First-principles data

We ran DFT-r2SCAN on Ti2PtSi2 [C2/m] and found that its perceptual lightness L* is 76, its CIE a* is 1, its CIELAB yellow-blue coordinate b* is 3 and its C*ab is 3. When Ba3SrGe2 [Ibam] is calculated with DFT-r2SCAN, the principal component of the electric field gradient at the strontium site is 1.26 ×10²¹ V/m², the EFG asymmetry parameter η at the Sr site is 0.14, the abs(CQ) for Sr is 9.31 MHz, the highest pure quadrupole resonance frequency of strontium is 1.55 MHz, the principal component of the electric field gradient at the germanium site is 1.12 ×10²¹ V/m² and the EFG asymmetry parameter η at the Ge site is 0.66. We ran DFT-r2SCAN on Nd2Co15Ga2 [R-3m] and found that its N(EF) is 0.65 per eV per atom. When monoclinic K3Cu8S6 [C2/m] is calculated with DFT-r2SCAN, the calculated band gap is 0.00 eV. When Cs3Ba(AsO4)2 [C2/m] is calculated with DFT-r2SCAN, the average volume per atom is 20.6 A^3/atom. We ran r2SCAN+rVV10 shifted to the HSE06 gap on orthorhombic Nd2USe5 [Pnma] (remark: 4f levels left out) and found that its calculated energy difference ΔE (absorption onset minus band gap) is 0.04 eV, its direct-transition absorption onset at α = 10 × 10⁴ cm⁻¹ is 2.75 eV, its optical absorption coefficient for vertical transitions at a wavelength of 589 nm is 4.2 per μm and its ideal solar conversion efficiency of a 0.5 micron thick PV cell without phonon-assisted absorption is 28.4 %. When monoclinic Ac2WN4 [C2/m] is calculated with DFT-HSE06, the calculated direct gap Eg^dir is 2.87 eV, the calculated band gap with SOC is 2.63 eV and the calculated smallest direct gap including spin–orbit coupling (SOC) is 2.84 eV. We ran DFT-r2SCAN on CsLiWO4 [Cc] and found that its per-atom electron population of the occupied Cs(5p) states is 6.0, its barycentre of the filled part of the Cs 5p band referenced to the valence band edge Ev is -5.83 eV, its per-atom electron population of the occupied W(5d) states is 3.2, its barycentre of the filled part of the W 5d band referenced to the valence band edge Ev is -3.01 eV, its per-atom electron population of the occupied O(2p) states is 4.9 and its barycentre of the filled part of the O 2p band referenced to the valence band edge Ev is -1.50 eV. When monoclinic BaGa2SnS6 [C2/c] is calculated with r2SCAN+rVV10, the elastic stiffness constant C44 is 28.5 GPa, the elastic stiffness constant C55 is 26.9 GPa, the elastic stiffness constant C66 is 15.5 GPa, the elastic stiffness constant C15 is 2.3 GPa, the elastic stiffness constant C25 is 5.8 GPa and the elastic stiffness constant C35 is -7.7 GPa. When double perovskite Ba2YOsO6 is calculated with r2SCAN shifted to the HSE06 gap, the n(0) is 2.21, the high-frequency dielectric constant ε∞ is 4.88, the index of refraction n for 589 nm light is 2.37, the direct-transition absorption onset at α = 1 × 10⁴ cm⁻¹ is 2.79 eV, the calculated energy difference ΔE (absorption onset minus band gap) is 0.89 eV and the direct-transition absorption onset at α = 10 × 10⁴ cm⁻¹ is 2.88 eV. When orthorhombic La3AlC3 [Pmma] is calculated with r2SCAN+rVV10 (remark: metallic, and in good metals electrons carry most of the heat), the ratio of bulk to shear moduli (K/G) is 1.95, the vl is 4.59 km/s, the shear sound velocity is 2.53 km/s, the average acoustic velocity is 2.82 km/s, the Debye temperature TD is 301 K and the minimum lattice thermal conductivity is 0.69 W m-1 K-1. When MgRhGe2 [Cmcm] is calculated with DFT-r2SCAN, the average volume per atom is 16.5 A^3/atom.